gaseous SbFCl, name: chlorofluoroantimony
functional: binary-encounter-Bethe (BEB) theory on Hartree-Fock orbitals with an ωB97M-V threshold
remark: this method missed its lab check
σ_max (total electron-impact ionization): 7.90 Å²

gaseous SiH3(NH2), name: aminosilane
functional: binary-encounter-Bethe (BEB) theory on G0W0 levels//ωB97X-D3(BJ)
remark: not checked against measurements
electron energy at which the ionization cross section peaks: 68 eV